Calculated properties

Ge2SbGaTe5 [P3m1]
functional: rev-vdW-DF2
cell length a: 4.195 Å
unit cell dimension c: 16.77 Å
density: 6.334 g/cc
mean nearest-neighbour (NN) spacing: 2.928 Å
minimum first-shell coordination distance d_min of Sb: 3.002 Å
maximum first-shell bond length around antimony: 3.186 Å